DFT results

compound & system & functional & r(Mo-N) [Å] & r(Mo-F) [Å] & ∠F–Mo–N [deg] \\
\hline
gaseous Mo(NtBu)F⁻ & triplet, anion of: (tert-butylimido)fluoromolybdenum & ωB97X-D3(BJ) & 1.737 & 1.971 & 177 \\